Calculated properties

When SiF2I on Si/Ti-terminated Ti5Si3(0001) is calculated with rev-vdW-DF2 (remark: this method missed its lab check; the program warned about an electronic state; some starts fell apart, so it may be short-lived), the formation energy (against HF(g), SiH4(g), HI(g) and H2(g)) is -5.37 eV.
We ran RPBE//rev-vdW-DF2 on atomic H on MeCp-precovered (2.2 nm⁻²) Ir(211) (slab area 1.82 × 10⁻¹⁴ cm² per cell) (remark: the same calculation in rev-vdW-DF2 missed its lab check on clean surfaces) and found that its formation energy (against H2(g)) is -0.27 eV.
We ran rev-vdW-DF2 on CH2CH2OH on the (0001) surface of ruthenium precovered with 2.9 PF3 species per nm² (slab area 1.02 × 10⁻¹⁴ cm² per cell) (remark: this method missed its lab check on clean surfaces) and found that its formation energy (against CH4(g), H2O(g) and H2(g)) is 1.07 eV and its change in adsorption energy from the clean surface (positive if weaker) is -0.12 eV.
We ran DFT (r2SCAN) on a vacant oxygen site near the boundary between the Al2O3 overlayer and indium-terminated InAs(001) (4.5 Å into the amorphous Al2O3 from interface 2, the lower cation-terminated (001) face of InAs against Al2O3, at a site bonded to 3 Al, Fermi level at the VBM of InAs, against O2 molecules) (remark: one site in one model; includes a wider rearrangement of the stack; a nearby site is lower; a lower state of another sort isn't counted; a lower structure may be missing; not checked against measurements) and found that its formation energy (charge +2) is 3.64 eV.
We ran hybrid DFT (HSE06) on interstitial Li near the interface of HfO2/SiO2 on Si(001) (model 2) (2.3 Å into the amorphous SiO2 from interface 3, the second interface of SiO2 with HfO2, bonded to 2 O at charge +1, Fermi level at the VBM of Si, against bcc Li) (remark: one site in one model; a hybrid's energy for a metal is a doubtful reference; not checked against measurements) and found that its formation energy (charge +1) is -2.18 eV.
We ran rev-vdW-DF2 on Zr(CH3O)(MeCp) adsorbed on Si-terminated ZrSi2(021) (axes c < a < b) (remark: this method missed its lab check) and found that its formation energy (against Zr(s), CH4(g), H2O(g) and H2(g)) is 2.94 eV.
We ran optB88-vdW//rev-vdW-DF2 on SiHCl2 on Ni/Si-terminated NiSi(111) + 1.9 Me-amd/nm² precoverage (1.54 nm² cell, Me-amd: N,N'-dimethylacetamidinate) (remark: the same calculation in rev-vdW-DF2 missed its lab check on clean surfaces; the layer rearranges into a higher form than its reference, and a lower one may exist; the search may have missed a lower arrangement of the layer) and found that its formation energy (against HCl(g), SiH4(g) and H2(g)) is -2.90 eV.
When SiH2Cl on the CH3-modified TaSi2(10-12) slab (silicon termination, initial CH3 surface density 7.9 per nm²) (slab area 1.53 × 10⁻¹⁴ cm² per cell) is calculated with RPBE//rev-vdW-DF2 (remark: the same calculation in rev-vdW-DF2 missed its lab check on clean surfaces; the surface itself rearranges; the layer has a lower arrangement that the search missed), the formation energy (against SiH4(g), HCl(g) and H2(g)) is -0.23 eV and the change in adsorption energy from the clean surface (positive if weaker) is 0.76 eV.
When O-site Cl in amorphous Ga-Zn mixed oxide ([Ga]:[Zn] = 2:1) (taking the place of an O originally bonded to Ga 1.94 Å, Zn 1.97 Å, Zn 1.98 Å, Ga 2.13 Å, μ_e at the conduction band minimum, reservoirs ½Cl2 and ½O2) is calculated with DFT (r2SCAN) (remark: a learned potential made the glass; not checked against measurements; one site in one model), the formation energy (charge +1) is 1.82 eV and the formation energy (charge -1) is 2.76 eV.
We ran DFT (r2SCAN) on interstitial O near the a-ZrO2/a-Al2O3 interface (1.5 Å into the amorphous Al2O3 from interface 1, bonded to 1 Al + 3 Zr at charge +2, bonded to 3 Al + 1 Zr at charge -2, Fermi level at the VBM of amorphous ZrO2, against O2 molecules) (remark: one site in one model; includes a wider rearrangement of the stack; not converged with the cell's size; not checked against measurements) and found that its formation energy (charge -2) is 1.84 eV.
When Mo(NH3)I3/β-Mo2N(001) (mixed Mo/N termination) is calculated with r2SCAN+rVV10//rev-vdW-DF2 (remark: the same calculation in rev-vdW-DF2 missed its lab check; may include the slab's own magnetism; close to its periodic image, so may depend on the cell's size; some starts fell apart, so it may be short-lived), the formation energy (against Mo(s), HI(g), NH3(g) and H2(g)) is -6.67 eV.
We ran HISS on an O vacancy near the interface of SiO2 on the polar faces of Al0.25Ga0.75N (4.4 Å into the amorphous SiO2 from interface 1, the metal face, (0001), of Al0.25Ga0.75N against SiO2, at a site bonded to 2 Si, Fermi level at the VBM of Al0.25Ga0.75N, against O2 molecules) (remark: one site in one model; not checked against measurements) and found that its formation energy (charge 0) is 5.71 eV.
When adsorbed CH3CHCHC on Al-terminated Ni2Al3(10-11) is calculated with r2SCAN+rVV10//rev-vdW-DF2 (remark: the same calculation in rev-vdW-DF2 missed its lab check), the formation energy (against CH4(g) and H2(g)) is 3.61 eV.
When N_O near the a-SiO2/a-InGaZnO4 interface (5.5 Å into the amorphous SiO2 from interface 1, at a site bonded to 2 Si, Fermi level at the VBM of amorphous InGaZnO4, against N2 molecules and O2 molecules) is calculated with HISS (remark: one site in one model; not checked against measurements), the formation energy (charge +1) is 4.19 eV, the formation energy (charge 0) is 5.48 eV and the formation energy (charge -1) is 9.00 eV.
When V_O defect in the interface region of Al2SiO5 on GaN(0001) (1.5 Å into the amorphous Al2SiO5 from interface 2, the N face, (000-1), of GaN against Al2SiO5, at a site bonded to 2 Al + 1 Si, Fermi level at the VBM of GaN, against O2 molecules) is calculated with DFT (r2SCAN) (remark: one site in one model; not checked against measurements), the formation energy (charge +1) is 4.30 eV and the formation energy (charge 0) is 5.90 eV.
When carbon on the silicon site near the interface of SiO2 with the polar faces of 4H-SiC (model 3) (5.1 Å into the amorphous SiO2 from interface 1, the Si face, (0001), of 4H-SiC against SiO2, at a site bonded to 4 O, Fermi level at the VBM of 4H-SiC, against graphite and Si) is calculated with hybrid DFT (HSE06) (remark: one site in one model; includes a wider rearrangement of the stack; its depth differs with its charge; not checked against measurements), the formation energy (charge -2) is 14.65 eV.
When Al(CH3CH(CH2)CH3)3Cl adsorbed on Al/Cu-terminated θ-CuAl2(101) is calculated with RPBE//rev-vdW-DF2 (remark: the same calculation in rev-vdW-DF2 missed its lab check), the formation energy (against Al(s), CH4(g), HCl(g) and H2(g)) is 8.89 eV.
When adsorbed C atom on the Si-terminated (10-12) surface of NbSi2 carrying 13.7 preadsorbed Si per nm² (slab area 1.53 × 10⁻¹⁴ cm² per cell) is calculated with RPBE//rev-vdW-DF2 (remark: the same calculation in rev-vdW-DF2 missed its lab check on clean surfaces; the layer has a lower arrangement that the search missed), the formation energy (against CH4(g) and H2(g)) is 2.07 eV and the change in adsorption energy from the clean surface (positive if weaker) is -0.09 eV.
We ran r2SCAN+rVV10//rev-vdW-DF2 on atomic Si adsorbed on Si-terminated tetragonal WSi2(112) precovered with 14.5 O per nm² (slab area 1.24 × 10⁻¹⁴ cm² per cell) (remark: the same calculation in rev-vdW-DF2 missed its lab check on clean surfaces; the surface itself rearranges; the layer rearranges into a lower form than its reference; may include a further rebuilding of the surface) and found that its formation energy (against SiH4(g) and H2(g)) is -0.89 eV and its change in adsorption energy from the clean surface (positive if weaker) is -0.83 eV.
When SiHCH3 on the Mo/Si-terminated (110) surface of tetragonal MoSi2 is calculated with optB88-vdW//rev-vdW-DF2 (remark: the same calculation in rev-vdW-DF2 missed its lab check), the formation energy (against CH4(g), SiH4(g) and H2(g)) is -0.80 eV.
We ran hybrid DFT (HSE06) on interstitial N near the interface of SiO2 on Si3N4 (1.7 Å into the amorphous SiO2 from interface 1, bonded to 3 Si at charge +1, bonded to 2 Si at charge -3, Fermi level at the VBM of amorphous Si3N4, against N2 molecules) (remark: one site in one model; includes a wider rearrangement of the stack; its depth differs with its charge; not checked against measurements) and found that its formation energy (charge -1) is 5.07 eV.
We ran optB88-vdW//rev-vdW-DF2 on the carbon adatom on the HfSi (210) facet terminated by Si (axis convention b < c < a) (remark: the same calculation in rev-vdW-DF2 missed its lab check; the surface itself rearranges) and found that its formation energy (against CH4(g) and H2(g)) is 2.00 eV.
When CH3N(CH3)CH2CHN(CH3)CH3 on Co/Si-terminated CoSi2(110) is calculated with optB88-vdW//rev-vdW-DF2 (remark: the same calculation in rev-vdW-DF2 missed its lab check), the formation energy (against CH4(g), NH3(g) and H2(g)) is 4.07 eV.
We ran HSE06 (relaxed in HSE06) on substitutional F at the O site in a-InGaZnO with In:Ga:Zn = 1:3:2 (at an O site with original bond lengths of 1.84 and 1.85 Å (Ga–O) and 1.99 Å (Zn–O), E_F at the CBM, relative to ½F2 and ½O2) (remark: a learned potential made the glass; not checked against measurements; one site in one model; it settled at another place or with other bonds) and found that its formation energy (charge +1) is -0.35 eV.